Computed values

compound; symmetry; system; method; theoretical band gap [eV]
O2 S2 Sb4 Se1 Te1; Cm, no. 8; +2% uniaxial strain along [010], other dimensions held; r2SCAN+D3(BJ); 1.1
Cs1 Cu1 I2; P4/nmm, no. 129; -; HSE06 hybrid DFT; 1.8